{"formula": "Sn2GeSe3", "sg": "P3m1", "case": "-1.6% biaxial strain in the (11-20) plane", "xc": "MACE-MPA-0 (machine-learned potential)", "remark": "doubtful", "strain energy per atom [meV/atom]": 3.574, "mean biaxial stress (tension positive) [GPa]": -1.402}
{"formula": "MnCo", "sg": "Pmma", "case": "-0.5% biaxial strain in the (001) plane", "xc": "MEAM (force field)", "strain energy per atom [meV/atom]": 0.437, "mean biaxial stress (tension positive) [GPa]": -1.227}
{"formula": "Hf2ZrS2Se4", "sg": "C2/m", "case": "-3% biaxial strain in the (001) plane", "xc": "rev-vdW-DF2", "strain energy per atom [meV/atom]": 11.46, "mean biaxial stress (tension positive) [GPa]": -2.700}
{"formula": "Sr₂PtH₄", "sg": "I4/mmm", "case": "+2% biaxial strain in the (001) plane, other dimensions held", "xc": "DFT-r2SCAN", "strain energy per atom [meV/atom]": 3.868, "mean biaxial stress (tension positive) [GPa]": 2.024}
{"formula": "Be₄CdTe₅", "sg": "I4̄m2", "case": "-0.8% uniaxial strain along [001]", "xc": "DFT-r2SCAN", "strain energy per atom [meV/atom]": 0.332, "tension-positive uniaxial stress [GPa]": -0.533}
{"formula": "B₃P₂Sb", "sg": "P3m1", "case": "-1.5% biaxial strain in the (0001) plane", "xc": "DFT-PBEsol", "strain energy per atom [meV/atom]": 7.148, "mean biaxial stress (tension positive) [GPa]": -5.738}
{"formula": "InGa₂N₃", "sg": "P3m1", "case": "+1.2% biaxial strain in the (0001) plane", "xc": "GFN1-xTB (tight binding)", "strain energy per atom [meV/atom]": 2.273, "mean biaxial stress (tension positive) [GPa]": 2.059}
{"formula": "Li₅HF₄", "sg": "R3̄m", "case": "+3% biaxial strain in the (0001) plane", "xc": "DFT-r2SCAN", "strain energy per atom [meV/atom]": 7.087, "mean biaxial stress (tension positive) [GPa]": 4.481}